Calculated properties

SnGeSi$_2$ in I$\bar{4}$2d, temperature: 300; Boltzmann equation in PET-MAD, on a structure that the potential relaxed and DFT didn't; off-diagonal fraction κ$_{OD}$/κ$_L$ at room temperature (phonon Boltzmann transport, MLFF): 0.40 %; 4ph share of the total scattering rate of heat-carrying phonons at room temperature (phonon BTE with an ML potential): 12.1 %; phonon MFP at 50% of cumulative κ$_L$ at room temperature from the Boltzmann transport equation with an MLIP: 586.7 nm; lattice thermal conductivity along the a axis at room temperature from the Boltzmann transport equation with a machine learning interatomic potential: 47.50 W m⁻¹ K⁻¹; BTE-calculated LTC along the b axis at room temperature using a machine-learning force field (MLFF): 47.50 W m⁻¹ K⁻¹; κ$_L$ along c at room temperature (MLIP-BTE): 42.57 W m⁻¹ K⁻¹
D022 TiAl$_3$ (112) surface; DFT-r2SCAN; surface energy γ: 1.62 J m⁻²
Ba$_2$HgTe$_3$ in Pnma, temperature: 300; DFT-r2SCAN; c-axis lattice thermal conductivity at room temperature from the Boltzmann transport equation with r2SCAN: 0.44 W m⁻¹ K⁻¹
Au$_3$Al in Pm$\bar{3}$m; DFT-r2SCAN; current spin polarization (I$_{maj}$ − I$_{min}$)/(I$_{maj}$ + I$_{min}$): 0.00 %; ω$_p$,min over all directions: 8.62 eV; ħω_p (largest principal component): 8.62 eV; ρ × λ: 8.5 10⁻¹⁶ Ω m²; ρ × λ (best axis): 8.5 10⁻¹⁶ Ω m²; resistivity × electron MFP, worst axis: 8.5 10⁻¹⁶ Ω m²
Bi3SbO7 in P-1; DFT-r2SCAN; bulk modulus B$_0$: 83 GPa
chalcopyrite CuAlS2 in I-42d; DFT-r2SCAN; magnetic moment: 0.00 Bohr magnetons per atom
CuMnO$_3$ in P$\bar{1}$, start: r²SCAN; spin-polarised G0W0@r²SCAN; r²SCAN-based G₀W₀ offset of the lowest unoccupied d level above the conduction band edge: 0.00 eV
Cu$_2$Pd$_3$O$_5$ in Cccm; r²SCAN+U; Debye-averaged speed of sound: 2.55 km/s; maximum speed of sound in any direction: 7.12 km/s; minimum sound velocity over all directions: 1.50 km/s; characteristic acoustic impedance of the polycrystalline material: 41.3 MRayl; minimum lattice thermal conductivity at room temperature (Cahill model): 0.96 W m⁻¹ K⁻¹
CsRbAl$_6$Ge$_2$Sb$_4$ in Pmn2$_1$; DFT-r2SCAN; highest principal lattice thermal conductivity (LTC) at room temperature from an r2SCAN phonon BTE calculation: 7.32 W m⁻¹ K⁻¹
DyCu₂Al₃ intermetallic in P6/mmm; DFT-r2SCAN; mass density: 6.28 g cm⁻³; energy above the lowest-energy combination of other phases: -12 meV atom⁻¹; total DOS at the Fermi energy: 0.24 per eV per atom
alpha-SnSe; r²SCAN+rVV10; E$_f$: -0.48 eV/atom [observed: formation enthalpy -88.6 kJ/mol]
Nb$_2$O$_5$ in P2$_1$/c; DFT-HSE06; computed smallest direct gap: 3.30 eV [observed: Nb2O5 (orthorhombic, Pbam): band gap 3.5 eV]